DFT results

## LiAgSO4 in I-4, (100) surface, 7.6 Å film
DFT-PBEsol results
E_surf: 0.30 J m⁻²

## Hf3Mo2Pd in Cmmm, (010) surface, 20.6 Å film
r2SCAN+SOC results
remark: doubtful: it includes the strain energy of another functional's geometry
E_surf: 2.64 J m⁻²

## CsMo3S3 in P63/m, (0001) surface, 11.0 Å film
DFT (r2SCAN) results
E_surf: 0.90 J m⁻²

## (11-20)-oriented Ni3Si4 surface in R-3m, no. 166, 9.0 Å slab
DFT (r2SCAN) results
E_surf: 1.76 J m⁻²

## (1 1 0)-oriented Ba2PoMnO6 surface in Fm-3m, no. 225, 8.7 Å slab
r2SCAN+rVV10 results
remark: not the ground state; doubtful: it includes the strain energy of another functional's geometry
E_surf: 1.45 J m⁻²

## (1 0 0)-oriented ZnNi2La2 surface in Immm, no. 71, 6.5 Å slab
MACE-MPA-0 (machine-learned potential) results
E_surf: 0.92 J m⁻²

## (1 1 0)-oriented Ni3Fe2Mn surface in Amm2, no. 38, 3.7 Å slab
DFT (r2SCAN) results
E_surf: 2.31 J m⁻²

## (1 0 0)-oriented Al2Ni2Y surface in I4/mmm, no. 139, 8.1 Å slab
DFT (r2SCAN) results
E_surf: 1.60 J m⁻²

## (0 0 1)-oriented NiRu4 surface in Immm, no. 71, 13.1 Å slab
hybrid DFT (HSE06) results
remark: doubtful: it includes the strain energy of another functional's geometry
E_surf: 2.81 J m⁻²

## (1 1 0)-oriented Zn4Ag4Au surface in I4/mmm, no. 139, 12.4 Å slab
AM05 results
remark: doubtful: it includes the strain energy of another functional's geometry
E_surf: 1.28 J m⁻²

## Pd2PtGe2 in Cmc21, (010) surface, 20.4 Å film
DFT-PBEsol results
E_surf: 1.15 J m⁻²

## V3PN in Cmcm, (110) surface, 11.7 Å film
DFT-PBEsol results
E_surf: 2.46 J m⁻²